DFT results

When O_i point defect near the interface of a-SiO2 on a-InGaZnO4 (z = 1.6 Å into a-SiO2 (z = 0 at interface 2), nearest bonded atoms 2 O at q = +2 and 2 Si at q = -2) is calculated with TASK (remark: one site in one model; the defect moves or rebonds away from this site; not converged with the cell's size; the same calculation in HSE06 missed its lab check), the (0/-2) charge transition level above the a-InGaZnO4 VBM is 1.04 eV.
When V_O–H complex near the a-Al2O3/a-InGaZnO4 interface (z = 2.4 Å into amorphous InGaZnO4, with z = 0 at interface 1) is calculated with HISS (remark: one site in one model; one charge is only metastable; the passivant doesn't stay bonded at the defect; a nearby site is lower; a lower state of another sort isn't counted; includes a wider rearrangement of the stack; its depth differs with its charge; the same calculation in HSE06 missed its lab check), the (+3/+2) charge transition level above the a-InGaZnO4 VBM is 5.50 eV.